{"compound": "LiSr₄Fe₃O₁₂", "space_group": "Im-3m, no. 229", "method": "AM05", "remark": "doubtful", "electron spin polarization in an energy window around EF [%]": 8.51}
{"compound": "CaAs₂", "space_group": "Pnma, no. 62", "system": "(001) surface, 5.2 Å slab", "method": "DFT-r2SCAN", "specific surface energy [J m-2]": 0.72}
{"compound": "CaMg₂S₃", "space_group": "Immm, no. 71", "system": "(010) surface, 8.1 Å slab", "method": "DFT-HSE06", "specific surface energy [J m-2]": 0.40}
{"compound": "MoPtNi4", "space_group": "F-43m", "system": "Cu substituting for Ni, 1 in 16", "method": "PET-OMat-S (machine-learned potential)", "energy of substitution [eV]": 0.31}
{"compound": "CdSn₃Te₄", "space_group": "P4/mmm, no. 123", "system": "(110) surface, 6.2 Å slab", "method": "DFT-PBEsol", "specific surface energy [J m-2]": 0.20}
{"compound": "SrMgPt₂Zn", "space_group": "I-4m2, no. 119", "system": "(100) surface, 8.3 Å slab", "method": "DFT-HSE06", "remark": "doubtful: it includes the strain energy of another functional's geometry", "specific surface energy [J m-2]": 1.04}
{"compound": "Ca₄AlSn₃", "space_group": "I4/mcm, no. 140", "system": "(101) surface, 5.3 Å slab", "method": "DFT-HSE06", "density of states N(E) averaged over approximately EF ± 0.2 eV [states/eV per atom]": 0.540}
{"compound": "MgY2Zn4", "space_group": "C2/m", "method": "GAM", "density of states N(E) averaged over approximately EF ± 0.4 eV [states/eV per atom]": 0.593}
{"compound": "YV2Pd9", "space_group": "P4/mmm", "system": "Au substituting for Pd (site 2 of 4), 1 in 18", "method": "optPBE-vdW", "remark": "doubtful: it includes the strain energy of another functional's geometry", "energy of substitution [eV]": 0.22}
{"compound": "Sc2Ag2SnS6", "space_group": "C2/m", "system": "(010) surface, 11.2 Å film", "method": "DFT-HSE06", "EA [eV]": 4.05}
{"compound": "CdSc2In", "space_group": "C2/m", "method": "DFT-r2SCAN", "a [angstrom]": 7.061, "unit cell dimension b [angstrom]": 7.080, "unit cell dimension c [angstrom]": 3.531, "theoretical density [g/cm3]": 5.967, "average nearest-neighbor distance [angstrom]": 3.059, "average distance between Cd and its 12 nearest neighbours [angstrom]": 3.217}
{"compound": "ZnN₆", "space_group": "C2, no. 5", "system": "Si incorporated on the N sublattice (SiN) (site 6 of 8), 1 out of 48", "method": "DFT-PBEsol", "net spin magnetisation per cell [μB]": 1, "largest atomic spin magnetic moment [μB]": 0.219}
{"compound": "SrNiS₂O", "space_group": "Cmcm, no. 63", "method": "PET-MAD-S 1.6 (machine-learned potential)", "remark": "doubtful: the cell and its end members may not have kept one structure", "ΔE_mix vs. P63/mmc SrNiO₃ and P63/mmc SrNiS₃ [meV/atom]": 61.08}
{"compound": "AlIn2Ga5As7Sb", "space_group": "Pm", "method": "MACE-MPA-0+D3(BJ) (machine-learned potential)", "cell volume per atom [A^3/atom]": 24.9}
{"compound": "antifluorite Mg₂Ge", "method": "DFT (LDA)", "remark": "doubtful: it includes the strain energy of another functional's geometry", "E_form [eV atom⁻¹]": -0.26, "expt.": "formation enthalpy -27.53 kcal/mol (298 K)"}
{"compound": "Hf₂CuAs₄", "space_group": "P-4m2, no. 115", "system": "neutral As-on-Cu antisite (AsCu), 28-atom supercell, elemental reference states", "method": "DFT-PBEsol", "remark": "doubtful", "defect formation energy [eV]": 2.48}
{"compound": "hexagonal Ga₂S₃", "system": "Na incorporated on the Ga sublattice (NaGa) (site 2 of 2), 1 out of 12", "method": "MS0", "theoretical largest spacing between adjacent energy levels near the Fermi level [eV]": 2.252, "theoretical E_gap (HOMO-LUMO) [eV]": 2.252, "expt.": "undoped Ga2S3 (Cc): band gap 3.2 eV"}
{"compound": "BaGaP₂O₈", "space_group": "P-3, no. 147", "method": "DFT-r2SCAN", "density of states N(E) averaged over approximately EF ± 0.4 eV [states/eV per atom]": 0.649}
{"compound": "HfTa2Si2", "space_group": "P4/mbm", "method": "DFT-PBEsol", "elastic tensor component C33 [GPa]": 323.9, "elastic tensor component C44 [GPa]": 140.4, "Poisson's ratio νH in the Hill approximation": 0.234, "polycrystalline longitudinal sound velocity [km s⁻¹]": 5.492, "aggregate shear-wave velocity VS [km s⁻¹]": 3.237, "θD from the mean sound velocity [K]": 423.6}
{"compound": "La2Cl5At", "space_group": "Pm", "method": "DFT-r2SCAN", "a [angstrom]": 7.475, "unit cell dimension b [angstrom]": 4.415, "unit cell dimension c [angstrom]": 7.891}
{"compound": "Y6SbTe3S2", "space_group": "C2/m", "system": "(010) surface, 18.5 Å film", "method": "DFT-r2SCAN", "work function Φ [eV]": 2.80}
{"compound": "M-type GdTaO₄", "system": "(110) surface, 14.4 Å slab", "method": "HSEsol", "theoretical bandgap energy [eV]": 5.29}
{"compound": "VNbO₄", "space_group": "C2/c, no. 15", "system": "neutral vanadium monovacancy (v_V), 24-atom supercell, elemental reference states", "method": "DFT-r2SCAN", "defect formation energy [eV]": 4.22}
{"compound": "In₂Al", "space_group": "Fddd, no. 70", "system": "neutral Al-on-In antisite (AlIn) (13-fold site), In-rich limit, 36-atom supercell", "method": "DFT-PBEsol", "defect formation energy [eV]": 0.07}